Calculated properties

Formula & Functional & Remark & Interlayer mass-transport rate per path, hopping mechanism, downward, at 25 °C [s⁻¹] & Interlayer mass-transport rate per path, hopping mechanism, downward, at 100 °C [s⁻¹] & Interlayer mass-transport rate per path, hopping mechanism, downward, at 250 °C [s⁻¹] & Interlayer mass-transport rate per path, hopping mechanism, downward, at 400 °C [s⁻¹] \\
\hline
isolated Ru adatom at the A step of stepped Ru(0001), the step having a square microfacet and Ag in every third edge site & transition-state theory on RPBE with PBEsol's prefactor & the same calculation in r2SCAN+rVV10 missed its lab check on barriers; the adatom is metastable, as it's lower once it enters or rearranges the surface; the added element's arrangement is assumed & 0.068 & 40 & 57000 & 3.2e+06 \\
Ir/Ir(111), single adatom at an A-type step with alternating Ir and Zn edge atoms & transition-state theory on RPBE with r2SCAN+rVV10's prefactor & the same calculation in r2SCAN+rVV10 missed its lab check on barriers; the adatom is metastable, as it's lower once it enters or rearranges the surface; the added element's arrangement is assumed & 0.00026 & 0.44 & 2000 & 220000 \\
Cu/Cu(111), single adatom at a B-type step with alternating Cu and Al edge atoms & transition-state theory on r2SCAN+rVV10 & this method missed its lab check on barriers; the added element's arrangement is assumed & 16000 & 700000 & 5.1e+07 & 5.5e+08 \\
Rh/Rh(111), single adatom at an A-type step with alternating Rh and Sb edge atoms & transition-state theory on r2SCAN+rVV10 with PBEsol's prefactor & this method missed its lab check on barriers; the adatom is metastable, as it's lower once it enters or rearranges the surface; the slab's magnetism may be an artefact; the added element's arrangement is assumed & 33 & 5200 & 1.6e+06 & 4e+07 \\
lone Co adatom at a B-type step edge on the Co(0001) surface & transition-state theory on RPBE & the same calculation in r2SCAN+rVV10 missed its lab check on barriers & 0.50 & 190 & 160000 & 6.7e+06 \\